Simulation summary

Formula & Symmetry & Case & Method & Result \\
\hline
InP(110) surface without adsorbates & - & neutral S atom on P's site, 1.47 nm² surface cell & r2SCAN+rVV10 & Bader charge of the S atom in the top atomic layer -0.95 e; Bader charge of the S atom in the second atomic layer -1.00 e; QTAIM charge of the S atom in the third atomic layer -1.00 e; net Bader charge on the S atom, fourth atomic layer -1.00 e; q(S) from Bader partitioning, layer 6 -0.99 e \\
Al$_8$SbAs$_7$ & F$\bar{4}$3m, No. 216 & $\mathrm{S_{As}}$ center, ordered alloy, 24g, Al×4 at 2.47 Å on average & r2SCAN & QTAIM charge of the S atom with the defect in the +1 charge state -1.66 e \\